{"compound": "breaking of the silicon-silicon bond in Si(SiH3)F2-SiH3 (a molecular model of silicon) by the H2F3⁻ ion in water", "system": "3 further explicit waters, etchant at 1 mol/L, associative path", "method": "B3LYP-D4/C-PCM", "remark": "this method missed its lab check; rough, as its top isn't a saddle", "Gibbs energy rise at 25 °C (between the two points that set ωB97M-V's barrier) [kJ/mol]": 87.2}
{"compound": "reaction of HCl with TiF3–OTi(OH)3 (model compound for TiO2) that cleaves the Ti–O linkage in aqueous solution", "system": "3 further explicit waters, etchant at 1 mol/L, its parts already together, a path on which the metal first binds the new group", "method": "B3LYP-D4/C-PCM", "remark": "this method missed its lab check; the metal has fewer neighbors than in many solids, so may react far more easily than its film; the metal may hold too few waters; ωB97M-V's barriers on metals are below measured ones; forms with a further bridge, which can be much lower, were left out", "Gibbs energy rise at 25 °C (between the two points that set ωB97M-V's barrier) [kJ/mol]": 57.3}